Computed values

When a (110)-oriented surface of PdTl2Cl6 (No. 225) (slab thickness = 13.7 Å) is calculated with hybrid DFT (HSE06), the ionization potential (IP) is 8.02 eV.
We ran HSE12+SOC on the (010) surface of In3Al2P5 (C2/m) (3.7 Å film) (remark: doubtful: this k-mesh is coarse for a metal) and found that its ionization potential (IP) is 5.28 eV.
We ran DFT (r2SCAN) on a (11-20)-oriented surface of CaSn2Te3 (No. 164) (slab thickness = 8.9 Å) and found that its ionization potential (IP) is 4.63 eV.
We ran HISS on a (11-20)-oriented surface of HgZn4SeTe4 (No. 160) (slab thickness = 6.4 Å) and found that its ionization potential (IP) is 5.99 eV.
When a 2D form of CdSbI (No. 11) (2 layers thick) is calculated with HISS+SOC, the ionization potential (IP) is 5.74 eV.
When the (100) surface of Cs2ZnSnTe4 (I-42m) (4.5 Å film) is calculated with HSE12s+SOC, the ionization potential (IP) is 5.46 eV.
When a 2D form of digallium pentatelluride (No. 12) (2 layers thick) is calculated with r²SCAN+D4, the ionization potential (IP) is 5.05 eV.
When a (100)-oriented surface of YRuO3 (No. 62) (slab thickness = 5.8 Å) is calculated with DFT-PBEsol (remark: doubtful), the ionization potential (IP) is 4.36 eV.
We ran r²SCAN+D3(BJ) on a (10-10)-oriented surface of CsKNaP (No. 164) (slab thickness = 4.5 Å) and found that its ionization potential (IP) is 1.60 eV.
We ran rVV10 on a 2D form of WMoS3Se (No. 31) (1L) (remark: doubtful) and found that its ionization potential (IP) is 6.01 eV.
We ran DFT (LDA) on S incorporated on the Se sublattice in a sheet of ScAgP2Se6 (sublattice concentration 1/18) and found that its ionization potential (IP) is 5.91 eV.
When a (100)-oriented surface of barium copper sulfur fluoride (No. 129) (slab thickness = 8.1 Å) is calculated with DFT-PBEsol, the ionization potential (IP) is 3.60 eV.
We ran r²SCAN+SOC on a (11-20)-oriented surface of MgPbF6 (No. 148) (slab thickness = 5.3 Å) and found that its ionization potential (IP) is 9.80 eV.
We ran HSE06+D3(BJ) on a 2D form of Mo2VSe5Te (No. 8) (1L) (remark: doubtful) and found that its ionization potential (IP) is 5.80 eV.
When a sheet of Zr2Sn3S3Se7 (Cm) (1 layer) is calculated with DFT (r2SCAN) (remark: doubtful), the ionization potential (IP) is 6.21 eV.
When a sheet of ScInS3 is calculated with hybrid DFT (HSE06), the ionization potential (IP) is 7.10 eV.